At the DFT-HSE06 level, the Fe_{Ga}–V_{Ga} complex in wurtzite GaN (charge -2, spin 3, about C1 symmetry, nucleus: Ga with 4 N at 1.90 to 1.96 Å, 3.17 Å from the atom with the most spin) (remark: the isotropic part lacks core polarization) shows a gallium-69 hyperfine parameter along the principal axis of weakest coupling of -7.59 MHz, a ⁶⁹Ga principal hyperfine coupling constant (second largest in magnitude) of -10.4 MHz and a principal value of A(⁶⁹Ga) with the greatest magnitude of -11.4 MHz.